Relaxed structures from a DFT study of an O vacancy near the interface of orthorhombic HfO2(100) on amorphous SiO2

They can include metastable forms and reference structures, such as a clean host or a free molecule. Learned potentials proposed many of the starting structures, and made any amorphous part.

A periodic cell (Hf100O347Si74, charge -2), relaxed in HSE06:
521
Lattice="11.312 11.2991 0 -11.2096 11.2991 0 0 0 25.829" pbc="T T T"
O -1.607 7.98 0.01
O -1.578 19.288 0.022
O -0.045 21.539 0.024
O 2.886 6.033 0.123
O -0.09 10.224 0.061
O -4.485 12.381 0.12
O 6.759 12.403 0.129
O 2.904 17.326 0.085
O -6.345 7.672 0.192
O 4.942 7.671 0.238
O -4.029 8.852 0.242
O 9.32 13.206 0.235
O 0.362 6.786 0.303
O 7.242 8.873 0.306
O -1.933 13.205 0.274
O 0.386 18.085 0.304
O -8.814 10.945 0.38
O 2.455 10.944 0.365
O -6.313 15.476 0.408
O 4.91 15.456 0.386
Hf -2.176 4.127 0.936
Hf 2.449 13.149 0.913
Hf -2.136 15.417 0.934
Hf 1.108 4.99 0.978
Hf -8.813 13.147 0.957
Hf 1.145 16.283 0.954
Hf -7.718 9.317 1.078
Hf 3.55 9.322 1.103
Hf -0.007 8.572 1.205
Hf -4.451 10.697 1.243
Hf 4.654 17.192 1.23
Hf 0.037 19.89 1.179
Hf 4.615 5.892 1.285
Hf 6.806 10.723 1.258
Hf -5.322 14.101 1.327
Hf 5.925 14.112 1.331
Hf -3.072 7.388 1.384
Hf -0.79 11.913 1.428
Hf 10.467 11.926 1.42
Hf -3.018 18.689 1.419
O -2.504 10.711 1.739
O 8.754 10.729 1.747
O -0.388 3.71 1.837
O -4.715 6.192 1.835
O -6.982 12.927 1.783
O 4.272 12.912 1.761
O -0.348 15.014 1.834
O 1.861 8.441 1.893
O -4.665 17.511 1.888
O 1.901 19.746 1.876
O 0.936 1.099 2.441
O 2.011 3.394 2.448
O -5.949 10.066 2.378
O 5.325 10.059 2.4
O 0.992 12.394 2.441
O -3.548 14.635 2.4
O 7.722 14.629 2.394
O 2.058 14.688 2.401
O -2.41 5.601 2.558
O 3.177 5.569 2.623
O -7.114 7.885 2.626
O -1.385 7.91 2.551
O -2.363 16.899 2.575
O 3.223 16.866 2.563
O -1.317 19.215 2.555
O 4.151 7.883 2.655
O -0.273 10.197 2.679
O -4.742 12.324 2.702
O 6.508 12.334 2.705
O -0.219 21.506 2.661
O 0.71 6.143 2.929
O 0.757 17.433 2.92
O -3.786 8.65 2.963
O 7.492 8.636 3.01
O -8.24 10.7 3.003
O 3.019 10.685 3.003
O -5.923 15.321 3.013
O 5.34 15.319 2.99
O -1.496 1.642 3.089
O -1.447 12.935 3.097
Hf 0.261 2.844 3.607
Hf -4.23 5.104 3.614
Hf 2.418 7.306 3.617
Hf -6.608 11.825 3.591
Hf 4.645 11.817 3.591
Hf 0.309 14.142 3.593
Hf -4.181 16.403 3.64
Hf 2.459 18.603 3.583
Hf -2.025 9.664 3.709
Hf 9.245 9.665 3.712
Hf -5.628 8.568 3.942
Hf 3.424 4.066 4.005
Hf -1.002 6.288 4.014
Hf 5.642 8.559 3.968
Hf -9.994 10.841 3.969
Hf 1.259 10.845 3.977
Hf -3.29 13.117 4.011
Hf 7.972 13.116 4.004
Hf 3.466 15.365 3.954
Hf -0.951 17.586 4.008
O -5.448 6.513 4.435
O 3.538 13.273 4.433
O -0.951 4.234 4.509
O 5.806 6.503 4.484
O 1.252 8.758 4.498
O -3.192 11.069 4.509
O 8.074 11.066 4.515
O -7.713 13.278 4.452
O -0.902 15.534 4.512
O 1.31 20.062 4.484
O 0.516 1.288 5.005
O -1.726 8.082 5.04
O -6.207 10.325 4.991
O 5.049 10.322 5.005
O 0.563 12.593 5.013
O -3.934 14.864 5.041
O 7.334 14.864 5.022
O 2.802 17.097 5.014
O -1.679 19.383 5.048
O 2.746 5.807 5.096
O 1.676 3.541 5.211
O -2.822 5.813 5.186
O -7.328 8.057 5.232
O 3.931 8.051 5.245
O -0.582 10.348 5.249
O 1.72 14.844 5.155
O -2.767 17.11 5.205
O -0.525 21.642 5.245
O -5.051 12.604 5.294
O 6.212 12.595 5.278
O 0.178 6.516 5.713
O -4.33 8.802 5.653
O 6.926 8.796 5.684
O -8.787 11.06 5.699
O 2.462 11.05 5.7
O -2.08 13.328 5.743
O 9.191 13.325 5.735
O 4.715 15.55 5.655
O -6.551 15.555 5.713
O 0.242 17.838 5.689
Hf 2.346 13.111 6.245
Hf 4.613 17.613 6.224
Hf -2.188 4.075 6.274
Hf 4.557 6.323 6.276
Hf 0.067 8.607 6.259
Hf -4.43 10.86 6.259
Hf 6.826 10.858 6.258
Hf -8.907 13.098 6.261
Hf -2.133 15.375 6.289
Hf 0.127 19.903 6.254
Hf -3.183 7.406 6.579
Hf -7.618 9.645 6.596
Hf 3.63 9.641 6.602
Hf -0.885 11.943 6.619
Hf 10.382 11.935 6.599
Hf 5.88 14.174 6.627
Hf 1.406 16.415 6.592
Hf -3.116 18.698 6.598
Hf 1.356 5.114 6.651
Hf -5.37 14.177 6.654
O -4.859 6.21 7.072
O 1.908 8.519 7.125
O -2.616 10.788 7.147
O 8.647 10.788 7.149
O 4.173 13.018 7.148
O -0.307 15.266 7.149
O -4.811 17.512 7.115
O 1.958 19.868 7.123
O -0.359 3.952 7.159
O -7.092 13.046 7.174
O 3.158 16.988 7.525
O 0.841 1.135 7.568
O -1.402 7.929 7.618
O -5.87 10.222 7.604
O 5.397 10.191 7.619
O 0.901 12.435 7.587
O -1.337 19.236 7.634
O 3.139 5.646 7.672
O -3.599 14.744 7.7
O 7.671 14.708 7.669
O -2.522 5.663 7.806
O 4.258 7.942 7.844
O -6.993 7.957 7.843
O -0.268 10.178 7.805
O 2.06 14.68 7.809
O -2.461 16.978 7.828
O -0.205 21.479 7.807
O 1.992 3.378 7.916
O 6.559 12.446 7.918
O -4.693 12.472 7.932
O 0.765 6.241 8.333
O -3.771 8.55 8.306
O 7.506 8.533 8.331
O 5.291 15.259 8.334
O 0.816 17.538 8.306
O -1.501 1.723 8.41
O -8.181 10.787 8.373
O 3.069 10.751 8.357
O -1.468 13.04 8.404
O -5.969 15.237 8.421
Hf 2.563 18.666 8.832
Hf 0.207 2.853 8.934
Hf -4.351 5.178 8.871
Hf 2.493 7.398 8.864
Hf -2.081 9.707 8.864
Hf 9.19 9.704 8.852
Hf -6.46 11.946 8.924
Hf 4.785 11.913 8.91
Hf 0.282 14.188 8.933
Hf -4.274 16.496 8.909
Hf -10.02 10.737 9.136
Hf 1.219 10.776 9.147
Hf -1.097 6.387 9.162
Hf -1.001 17.669 9.198
Hf -5.579 8.657 9.284
Hf 5.685 8.658 9.278
Hf -3.29 13.235 9.338
Hf 7.966 13.193 9.31
Hf 3.444 15.259 9.316
Hf 3.419 4.003 9.36
O 1.198 8.725 9.646
O -5.515 6.595 9.651
O 5.68 6.575 9.682
O 1.272 20.001 9.669
O -0.967 4.319 9.793
O -0.971 15.614 9.776
O -3.026 11.233 9.922
O 8.233 11.197 9.929
O 3.592 13.182 9.938
O -7.677 13.223 9.997
O 2.953 17.092 10.011
O 0.679 1.177 10.077
O 0.609 12.486 10.098
O 2.729 5.808 10.237
O -1.719 8.121 10.195
O -6.068 10.445 10.176
O 5.16 10.422 10.212
O -1.648 19.459 10.238
O -0.616 10.324 10.343
O 7.378 14.971 10.347
O -0.546 21.652 10.336
O -2.871 5.929 10.375
O 1.686 14.736 10.442
O -3.921 15.017 10.4
O -2.825 17.264 10.398
O 3.862 8.168 10.519
O 1.613 3.512 10.607
O -7.398 8.146 10.58
O 6.239 12.73 10.575
O -5.034 12.767 10.591
O -4.286 8.926 10.948
O 4.786 15.502 10.917
O -0.003 6.537 10.994
O 6.966 8.905 10.958
O -6.565 15.596 11.045
O 0.012 17.839 11.029
O -2.113 2.178 11.121
O 2.241 10.83 11.093
O -2.08 13.534 11.149
O -9.021 10.692 11.219
Hf 4.449 6.393 11.432
Hf 0.086 8.627 11.412
Hf 2.184 12.912 11.443
Hf 4.465 17.558 11.372
Hf 0.13 19.937 11.381
Hf -2.229 4.252 11.461
Hf -9.026 12.767 11.505
Hf -2.151 15.583 11.484
Hf -4.574 10.936 11.632
Hf 6.695 10.915 11.642
Hf -1.237 11.74 11.654
Hf 10.011 11.701 11.681
Hf 1.245 5.264 11.834
Hf -3.103 7.511 11.814
Hf -3.003 18.831 11.848
O -4.92 6.269 12.133
Hf 5.993 14.326 12.051
Hf -5.303 14.352 12.107
O -4.848 17.65 12.151
O 1.778 8.222 12.278
Hf 3.288 9.489 12.289
Hf -7.956 9.239 12.432
O 1.736 19.208 12.374
O -0.412 3.985 12.452
O -2.836 11.083 12.524
O -0.337 15.471 12.542
Hf 1.225 17.077 12.501
O 0.313 1.48 12.6
O 8.442 11.024 12.552
O 0.332 12.892 12.576
O 3.095 16.805 12.564
O 2.993 5.854 12.81
O -1.455 8.205 12.83
O -0.326 10.327 12.912
O 3.494 12.386 12.889
O -1.293 19.401 12.903
O -0.226 21.538 12.931
O -2.481 5.781 12.959
O -6.216 10.339 13.006
O 5.103 10.389 13.029
O -7.809 12.342 13.01
O -2.458 17.094 13
O -5.191 12.53 13.076
O 6.134 12.545 13.079
O -6.721 7.6 13.179
O 4.606 7.729 13.163
O -3.747 15.091 13.22
O 7.581 15.054 13.176
O 1.917 3.322 13.269
O 1.926 14.714 13.303
Si 0.322 2.892 13.369
Si 0.339 14.275 13.398
Si -5.22 7.103 13.55
O -4.067 8.186 13.513
O 7.271 8.254 13.535
O 4.664 14.735 13.5
Si 6.085 7.209 13.568
O -6.65 14.77 13.566
O 0.794 5.863 13.748
Si 4.786 11.862 13.712
Si -6.485 11.793 13.758
Si -1.019 9.298 13.975
Si -0.856 20.507 14.035
Si -3.423 5.103 14.117
O 2.643 9.897 14.139
Si -3.408 16.428 14.164
Si 2.257 6.187 14.305
O -8.536 9.568 14.306
Si 3.292 14.993 14.268
Si 3.196 3.567 14.388
O 0.895 17.18 14.433
O -4.781 5.908 14.591
O -4.745 17.292 14.608
O -0.296 2.743 14.799
O 0.239 8.734 14.793
O -0.341 14.115 14.795
O 0.371 19.98 14.931
O 2.912 4.964 15.146
O 9.179 9.533 15.097
O -2.173 9.602 15.057
O 3.303 16.364 15.11
O 2.459 7.513 15.195
Si 1.792 9.008 15.17
O 4.732 12.032 15.336
O -6.514 11.946 15.371
O 2.936 13.851 15.403
O -2.552 4.965 15.47
O -8.273 13.732 15.5
O -2.546 16.269 15.514
Si 1.901 20.162 15.451
Si 2.015 17.2 15.604
O 0.254 0.366 15.948
O 2.468 18.717 15.899
O 0.201 11.832 16.022
Si -0.283 1.866 16.143
O -2.18 12.84 16.112
Si -0.648 13.22 16.122
Si 4.112 13.217 16.288
O -1.831 7.376 16.399
Si -7.023 13.153 16.37
O 9.478 13.033 16.548
O 5.155 14.452 16.506
O -1.747 18.609 16.516
Si -2.163 8.965 16.562
O 1.656 9.74 16.632
O -6.06 14.46 16.555
Si -2.061 20.198 16.603
Si -1.91 5.803 16.716
O -9.548 9.718 16.835
Si -1.766 16.985 16.774
O 1.484 16.431 16.921
O -0.501 5.102 17.107
Si 0.387 10.65 17.114
O 0.549 2.725 17.223
Si -3.488 12.634 17.172
Si 0.463 21.898 17.184
O -3.594 9.118 17.345
O -0.944 9.716 17.328
O -0.091 14.205 17.284
O 7.708 9.135 17.356
O -0.887 21.009 17.396
O 7.518 14.425 17.457
Si 0.112 15.798 17.516
O -3.607 14.313 17.562
O 3.654 12.764 17.794
Si -5.078 14.846 17.803
Si 6.032 14.913 17.77
O -7.561 12.76 17.863
Si 8.749 13.523 17.892
Si -0.185 3.86 18.106
O -2.727 5.611 18.081
O 6.047 16.498 18.128
O -5.042 16.442 18.178
O -2.476 16.766 18.204
O -10.688 11.522 18.511
O 0.607 11.463 18.502
O -2.577 12.155 18.544
O -1.509 3.132 18.726
O 8.251 12.216 18.673
Si -4.314 8.958 18.811
Si 7.094 8.867 18.851
Si -4.024 5.868 18.971
O 5.511 14.079 19.05
Si -3.804 17.063 19.036
O -5.938 9.027 19.095
O -5.707 14.109 19.106
O 0.273 15.894 19.141
O 5.491 8.996 19.171
O -3.808 18.653 19.243
O 0.742 4.299 19.324
O -4.033 7.435 19.265
Si -6.994 13.19 19.334
Si 4.211 13.154 19.282
O 1.281 6.866 19.64
O 1.23 18.279 19.64
O -3.696 10.055 19.805
O 0.892 9.43 19.87
O 7.824 9.904 19.854
Si -2.706 11.341 19.887
Si 0.259 10.891 19.967
Si 8.461 11.367 20.019
O 0.631 20.773 19.953
Si 0.314 22.333 20.019
O -6.586 11.845 20.104
O 4.663 11.827 20.067
Si 0.988 16.792 20.241
O -1.283 10.731 20.32
O 3.256 13.93 20.349
O -3.921 5.107 20.388
Si 1.196 5.421 20.356
O -8.241 8.713 20.44
O 9.998 11.253 20.417
O -7.927 13.99 20.426
Si 1.616 8.189 20.51
O 3.194 8.497 20.478
O -3.71 16.411 20.504
Si 1.519 19.589 20.529
Si 4.774 8.719 20.615
Si -6.635 8.785 20.551
O 2.438 16.302 20.734
O 2.661 5.135 20.935
O -10.132 11.812 21.114
O 0.892 11.8 21.13
O -3.16 12.297 21.111
O 4.95 15.774 21.134
O 7.784 12.196 21.196
O -6.1 7.445 21.291
Si 3.457 15.23 21.327
O -6.107 15.693 21.26
Si 3.591 3.937 21.443
O 5.39 7.43 21.37
O 0.203 5.515 21.638
O -6.23 9.907 21.649
Si 6.466 15.958 21.628
O 0.104 16.9 21.6
O 5.07 9.922 21.662
Si -6.512 11.482 21.674
Si 4.643 11.466 21.652
Si -4.6 15.924 21.746
O 0.961 7.985 21.987
O 0.948 19.334 22.029
O 7.072 14.581 22.185
O 3.197 11.654 22.279
Si -3.906 12.956 22.339
O -3.967 14.558 22.291
O -7.893 11.773 22.417
Si 7.116 12.997 22.385
Si 1.647 11.953 22.524
O -5.386 12.325 22.457
O 5.628 12.396 22.535
Si -9.467 12.004 22.556
O -4.871 5.771 22.808
Si 0.439 6.657 22.772
Si -5.852 7.059 22.841
Si 0.405 17.986 22.764
Si 5.541 7.018 22.924
O 3.282 15.027 22.936
O -4.681 17.036 22.931
O 3.379 3.722 23.045
O 1.384 13.423 23.142
O 1.421 2.17 23.162
O 4.117 6.754 23.626
O -10.012 10.917 23.642
O 4.07 18.072 23.586
O -0.906 6.763 23.652
O -5.111 8.235 23.702
O 1.176 10.875 23.651
O -3.09 12.671 23.727
O 8.035 12.766 23.706
O -0.925 18.087 23.666
O 1.636 6.316 23.782
O 6.233 8.228 23.773
O 1.606 17.608 23.761
Si 2.535 2.883 24.14
Si 2.506 14.171 24.079
Si 2.842 7.002 24.626
Si 2.812 18.305 24.601
O 3.348 13.082 24.9
O -7.873 13.074 24.972
O 2.663 19.818 25.143
Si -1.099 6.441 25.243
O 2.674 8.517 25.153
Si -5.404 8.698 25.202
Si -10.113 11.085 25.227
Si 1.138 11.066 25.233
Si -3.29 13.213 25.211
Si 7.938 13.248 25.218
Si 5.881 8.701 25.255
Si -1.083 17.745 25.253
O 1.883 3.593 25.505
O -0.605 4.803 25.511
O 1.89 14.887 25.457
O -0.583 16.106 25.501
O -6.066 10.12 25.601
O 5.208 10.125 25.622
O -3.779 14.711 25.579
O 7.466 14.744 25.602
O 0.587 1.249 25.751
O -2.647 5.894 25.786
O 0.63 12.532 25.75
O -2.622 17.198 25.815
